Computed values

HSE06, on the structure from r2SCAN, of the electrons alone, at long wavelengths gives K3TaNb2(BO3)6 (No. 2) a birefringence in HSE06 of 0.266 and a refractive index in HSE06 of 1.775.